1. Rh (fcc) sigma-9 (221)[1-10] symmetric tilt boundary containing Ag, 1 solute atom per 0.87 nm²: GGA-PBEsol (remark: only its sign in r2SCAN was checked against measurements) Rice-Wang change in work of separation per solute atom, solute at its most stable site on either fracture surface (negative if embrittling) -1.14 eV
2. Co-segregated Mo(110)/3C-SiC(111) coincidence interface, Si-terminated, 1 solute per 0.84 nm², 6:5 surface unit cell match, twist angle 19.5°, SiC strain 2.3% and 0.2%: r²SCAN (remark: this method missed its lab check; an idealized interface, with no sites tried inside the SiC) Rice-Wang change in work of separation per solute atom, solute on the Mo fracture surface (negative if embrittling) -0.37 eV, Δ(2γ_int), solute on the Mo fracture surface -0.07 J/m^2
3. fcc Cu Σ3(112)[1-10] symmetrical tilt grain boundary with Nb solute, 1 solute atom per 0.63 nm²: r²SCAN (remark: only its sign was checked against measurements) ΔW<sub>sep</sub> per solute atom (Rice-Wang), as-cleaved solute site, negative for embrittlement 0.42 eV, change in work of separation per area, solute retained at the site exposed by cleavage 0.11 J/m^2
4. Ag at the coincidence interface of Rh(111) with β-Si3N4(0001), one solute atom per 1.56 nm², matched at 25:3 surface cells, rotated by 30°, Si3N4 strained by 2% and 2%: GGA-PBEsol (remark: the same calculation in r2SCAN missed its lab check; an idealized interface, with no sites tried inside the Si3N4; the fracture surfaces are metastable; includes a transfer of charge that parted faces wouldn't have) Rice-Wang ΔW<sub>sep</sub> per solute, solute retained on the cleaved Si<sub>3</sub>N<sub>4</sub> surface (< 0 embrittling) 0.51 eV
5. Cu on the Si site at the (114)[1-10] symmetric tilt grain boundary in C11b MoSi<sub>2</sub>, 1 solute atom per 0.81 nm²: r²SCAN (remark: not checked against measurements; the host has moments that may be an artifact; the fracture surfaces are metastable) ΔW<sub>sep</sub> per solute atom (Rice-Wang), as-cleaved solute site, negative for embrittlement 0.74 eV, change in work of separation per area, solute retained at the site exposed by cleavage 0.15 J/m^2, energy to transfer the solute from a substitutional site in bulk MoSi<sub>2</sub> to the free-surface site where cleavage leaves it -0.59 eV
6. P at the coincidence boundary between Ir (111) and TiN (001), 1 solute per 1.02 nm², 16:11 surface unit cell match, twist angle 4.3°, TiN strain 3.6% and 0.3%: GGA-PBEsol (remark: the same calculation in r2SCAN missed its lab check; an idealized interface, with no sites tried inside the TiN) Rice-Wang ΔW<sub>sep</sub> per solute, solute retained on the cleaved TiN surface (< 0 embrittling) 0.30 eV
7. interstitial C at the metastable form of the coincidence interface of C54 TiSi2(001) with N-terminated TiN(111), one solute atom per 1.38 nm², matched at 7:19 surface cells, rotated by 4.2°, TiN strained by -3.1% and -3.6%, with a the shortest axis and c the longest: r²SCAN (remark: this method missed its lab check; an idealized interface, with no sites tried inside the TiN; the clean interface may be only metastable; on the faces it's nearly two separate defects; the fracture surfaces are metastable; the host has moments that may be an artifact; the conductor would break within itself first) Rice-Wang ΔW<sub>sep</sub> per solute, solute retained on the cleaved TiSi<sub>2</sub> surface (< 0 embrittling) -1.23 eV, change in interfacial work of separation ΔW<sub>sep</sub> per area, solute on the TiSi<sub>2</sub> side after fracture -0.14 J/m^2
8. Ta at the coincidence interface of Rh(111) with O-terminated α-quartz SiO2(0001), one solute atom per 0.81 nm², matched at 13:4 surface cells, rotated by 13.9°, SiO2 strained by -1.5% and -1.5%: GGA-PBEsol (remark: the same calculation in r2SCAN missed its lab check; an idealized interface, with no sites tried inside the SiO2; may depend strongly on the coverage; the fracture surfaces are metastable; the bare oxygen-rich face may have a lower form) Rice-Wang change in work of separation per solute atom, solute on the Rh fracture surface (negative if embrittling) 2.06 eV
9. CuAl<sub>2</sub> (θ phase) (211) twin boundary with W on Al sites, 1 solute atom per 0.74 nm²: r²SCAN (remark: not checked against measurements) Rice-Wang change in work of separation per solute atom, solute at its most stable site on either fracture surface (negative if embrittling) 0.66 eV, change in ideal work of separation per area, solute in its most stable free-surface site on either side 0.14 J/m^2, fracture-surface segregation energy, lowest over the sites of both surfaces, relative to substitutional solute in bulk CuAl<sub>2</sub> (negative = attractive) -0.16 eV
10. titanium at a Σ = 19 (331)[1-10] symmetrical tilt boundary in an fcc aluminum bicrystal, 1 solute atom per 0.87 nm²: r²SCAN (remark: only its sign was checked against measurements; may depend on the cell's size) Rice-Wang change in work of separation per solute atom, solute at its most stable site on either fracture surface (negative if embrittling) -0.06 eV, change in ideal work of separation per area, solute in its most stable free-surface site on either side -0.01 J/m^2
11. tin atom replacing aluminum at the Σ3 [1-10](111) symmetric tilt grain boundary in RuAl of CsCl type, 1 solute atom per 0.62 nm²: GGA-PBEsol (remark: not checked against measurements; the fracture surfaces are metastable) Rice-Wang change in work of separation per solute atom, solute at its most stable site on either fracture surface (negative if embrittling) -1.29 eV
12. zinc atom replacing aluminum at the Σ3 [1-10](111) symmetric tilt grain boundary in NiAl of CsCl type, 1 solute atom per 0.57 nm²: RPBE (remark: not checked against measurements; the fracture surfaces are metastable) Rice-Wang change in work of separation per solute atom, solute at its most stable site on either fracture surface (negative if embrittling) -0.49 eV
13. P substituting for Al at the coincidence interface of RuAl(110) with N-terminated TiN(111), one solute atom per 1.64 nm², matched at 13:21 surface cells, rotated by 11.3°, TiN strained by 1.7% and -1.2%: r²SCAN (remark: this method missed its lab check; an idealized interface, with no sites tried inside the TiN; the host has moments that may be an artifact) Rice-Wang ΔW<sub>sep</sub> per solute, solute retained on the cleaved RuAl surface (< 0 embrittling) -0.68 eV, change in interfacial work of separation ΔW<sub>sep</sub> per area, solute on the RuAl side after fracture -0.07 J/m^2
14. W at the coincidence interface of Rh(111) with Ta-terminated WC-type TaN(0001), one solute atom per 1.00 nm², matched at 16:13 surface cells, rotated by 13.9°, TaN strained by 1.5% and 1.5%: RPBE (remark: the same calculation in r2SCAN missed its lab check; an idealized interface, with no sites tried inside the TaN; the conductor would break within itself first) Rice-Wang ΔW<sub>sep</sub> per solute, solute retained on the cleaved TaN surface (< 0 embrittling) 2.24 eV
15. N at the coincidence interface of Mo(110) with β-Si3N4(0001), one solute atom per 1.05 nm², matched at 15:2 surface cells, rotated by 19.5°, Si3N4 strained by 3.6% and 1.5%: RPBE (remark: the same calculation in r2SCAN missed its lab check; an idealized interface, with no sites tried inside the Si3N4; the fracture surfaces are metastable; the parted face has a broken bond, near which the guest sits; includes a transfer of charge that parted faces wouldn't have) Rice-Wang ΔW<sub>sep</sub> per solute, solute retained on the cleaved Si<sub>3</sub>N<sub>4</sub> surface (< 0 embrittling) 0.77 eV
16. Cu substituting for Mo at the coincidence interface of tetragonal MoSi2(110) with N-terminated TiN(111), one solute atom per 0.71 nm², matched at 4:9 surface cells, rotated by 0.1°, TiN strained by 0.9% and 0.6%: r²SCAN (remark: this method missed its lab check; an idealized interface, with no sites tried inside the TiN; the fracture surfaces are metastable) Rice-Wang ΔW<sub>sep</sub> per solute, solute retained on the cleaved MoSi<sub>2</sub> surface (< 0 embrittling) -1.29 eV, change in interfacial work of separation ΔW<sub>sep</sub> per area, solute on the MoSi<sub>2</sub> side after fracture -0.29 J/m^2